DFT results

With r2SCAN+rVV10, we obtain for a freestanding ZrO₂ membrane with (001) faces and 3 cation layers, derived from the polar oIII polymorph (Pca2_1) (polar axis c, with 2 H2O taken up on each face and 1 × (H⁺ taken off on the positive face and H⁺ added on the negative face) per 27 Å² cell) (remark: not checked against measurements; rough, as the bare film leaves this phase) an energy change from the bare film (per cell, taking up H2O, negative if favorable) of -6.250 eV.
With r2SCAN+rVV10, we obtain for a free-standing (001) film of 2 cation layers cut from polar orthorhombic (Pca21) HfO2 (polar axis c, with 2 × (O replaced by 2 F) on each face per 26 Å² cell, faces named by its polarization as cut) (remark: not checked against measurements; the film left that phase as it relaxed, and what it became depends on the search; rough, as the bare film leaves this phase) an energy change from the bare film (per O replaced by 2 F, taking up HF and giving off H2O, negative if favorable) of -2.585 eV.
With PBEsol on r2SCAN+rVV10 geometries, we obtain for an unsupported 8-cation-layer Hf₀.₅Zr₀.₅O₂ (112) slab cleaved from the tetragonal P42/nmc phase (indexed on a 3.6 × 3.6 × 5.2 Å cell, Hf and Zr in alternate planes, with 2 × (O replaced by 2 F) on each face per 37 Å² cell) (remark: not checked against measurements; rough, as the bare film leaves this phase) an energy change from the bare film (per O replaced by 2 F, taking up HF and giving off H2O, negative if favorable) of -2.250 eV.